formula  space group  system  functional  remark  result
HfTiInAl  P4mm  -  HSE06  -  DOS within ~0.4 eV of E<sub>F</sub> 0.536 states/eV per atom
Fe<sub>12</sub>B<sub>5</sub>Si  Immm  neutral boron-on-iron antisite defect (B<sub>Fe</sub>) (14-fold site), 36-atom supercell, elemental reference states  r2SCAN  doubtful: the cells may differ in a second way, such as a distortion that only some of them made, so their differences needn't come from the stated change  formation energy 2.35 eV
Mg<sub>4</sub>CuO<sub>5</sub>  I4/mmm  -  r2SCAN  -  DOS within ~0.2 eV of E<sub>F</sub> 0.097 states/eV per atom; spin polarization near the Fermi level -96.17 %; highest spin magnetic moment among all atomic sites 0.650 μB
Zn<sub>3</sub>S<sub>2</sub>Te(10-10)  P6<sub>3</sub>mc  3.4 Å thick  optPBE-vdW  -  conduction band minimum below the vacuum level 3.89 eV